DFT results

At the HSE06 level, Al<sub>2</sub>Be<sub>3</sub>C<sub>3</sub> [P6<sub>3</sub>/mmc] shows a calculated E<sub>g</sub>^dir of 2.66 eV.
At the r2SCANh level, β-Al<sub>2</sub>O<sub>5</sub>Ti shows a calculated E<sub>g</sub>^dir of 4.70 eV, a crystal density of 3.75 g/cm3 and a decomposition energy ΔE<sub>d</sub> (compound minus competing phases) of 24 meV atom⁻¹. Experimentally, it has a density of 3.68 g/cm³ (theoretical full density).
According to r2SCAN, O<sub>5</sub>WZn<sub>3</sub> [P1] has a calculated E<sub>g</sub>^dir of 1.06 eV.
According to HSE06, monoclinic As₂TeSeS [P2₁/m, No. 11] has a calculated E<sub>g</sub>^dir of 0.95 eV and a calculated band gap with SOC of 0.88 eV.
According to HSE06, AlO<sub>6</sub>ScSrTi [P2<sub>1</sub>] has a calculated E<sub>g</sub>^dir of 4.87 eV.
At the HSE06 level, Zr7CN8 [C2/m] shows a calculated E<sub>g</sub>^dir of 1.16 eV.
According to HSE06, Gd<sub>3</sub>O<sub>24</sub>Y<sub>13</sub> [P1] has a calculated E<sub>g</sub>^dir of 5.54 eV.
At the HSE06 level, SrCa2In2N4 [C2/m] shows a calculated E<sub>g</sub>^dir of 1.22 eV and a crystal density of 4.93 g/cm3.